Computed values

| crystal | symmetry | case | theory | result | experiment |
|---|---|---|---|---|---|
| NbSi<sub>3</sub>CGe<sub>3</sub> | R3m, rhombohedral | - | r²SCAN | lowest optical phonon at the zone centre (negative if imaginary) 56.98 cm⁻¹ | - |
| wurtzite AlN | P63mc | +2.25% shear strain between [0001] and [1-100] | GGA-PBEsol | lowest optical phonon at the zone centre (negative if imaginary) 235.2 cm⁻¹; mean lattice thermal conductivity at 300 K 305.2 W/(m K); lattice thermal conductivity across the c axis at 300 K 317.2 W/(m K); lattice thermal conductivity along the c axis at 300 K 281.2 W/(m K); mean lattice thermal conductivity at 300 K with a single isotope of each element 305.5 W/(m K) | unstrained AlN (2H, P63mc): thermal conductivity = 2.85 W/(cm K); unstrained AlN (P63mc): thermal conductivity = 180 W/(m K) (substrate ceramic) |
| Ti<sub>2</sub>Al<sub>2</sub>CN | Imm2, orthorhombic | - | GGA-PBEsol | lowest optical phonon at the zone centre (negative if imaginary) 144.7 cm⁻¹ | - |
| In<sub>2</sub>Te<sub>2</sub>BrI | Cm, monoclinic | - | optPBE-vdW | lowest optical phonon at the zone centre (negative if imaginary) 21.10 cm⁻¹ | - |
| FeRu3Ga12 | Amm2 | +3.6% biaxial strain in the (001) plane, other dimensions held | GGA-PBEsol | lowest optical phonon at the zone centre (negative if imaginary) 59.25 cm⁻¹ | - |
| In2Al2P3As | P-4m2 | +1.5% uniaxial strain along [110] | HSE | lowest optical phonon at the zone centre (negative if imaginary) 55.81 cm⁻¹ | - |
| ZrSe<sub>3</sub> | P2<sub>1</sub>/m, monoclinic | under uniaxial strain of +2% in the [010] direction | GFN1-xTB (tight binding) | lowest optical phonon at the zone centre (negative if imaginary) 45.36 cm⁻¹ | - |
| RbCuO | I4/mmm, tetragonal | - | r²SCAN+D3(BJ)-ATM | lowest optical phonon at the zone centre (negative if imaginary) 48.35 cm⁻¹; mean electronic relative permittivity 3.632; long-wavelength refractive index (mean over directions) 1.906 | - |
| BN | Fmm2 | - | vdW-DF3-opt2 | lowest optical phonon at the zone centre (negative if imaginary) 740.4 cm⁻¹ | - |
| SrMnCoP<sub>2</sub> | I-4m2, tetragonal | - | r²SCAN | lowest optical phonon at the zone centre (negative if imaginary) 116.7 cm⁻¹ | - |
| Ti<sub>3</sub>MoC<sub>4</sub> | R-3m, rhombohedral | - | GFN1-xTB (tight binding) | lowest optical phonon at the zone centre (negative if imaginary) 94.32 cm⁻¹ | - |
| Ti<sub>3</sub>Pt<sub>3</sub>Ge<sub>2</sub>C | I-4m2, tetragonal | - | PET-OMAD-S (machine-learned potential) | lowest optical phonon at the zone centre (negative if imaginary) 53.27 cm⁻¹ | - |
| Pb<sub>3</sub>SnS<sub>2</sub>Se<sub>2</sub> | Cmmm, orthorhombic | - | PET-MAD-S 1.6 (machine-learned potential) | lowest optical phonon at the zone centre (negative if imaginary) -99.83 cm⁻¹ | - |
| Au2CrO2 | P-3m1 | -0.5% biaxial strain in the (0001) plane | r²SCAN | lowest optical phonon at the zone centre (negative if imaginary) 14.30 cm⁻¹ | - |
| Ti<sub>2</sub>AlN | P6<sub>3</sub>/mmc, hexagonal | - | HSE | lowest optical phonon at the zone centre (negative if imaginary) 110.4 cm⁻¹ | - |
| YLu<sub>3</sub>Zr<sub>2</sub>P<sub>6</sub> | Amm2, orthorhombic | (010) biaxial strain, ε = -0.75% | PET-OMAD-S (machine-learned potential) | lowest optical phonon at the zone centre (negative if imaginary) 55.86 cm⁻¹ | - |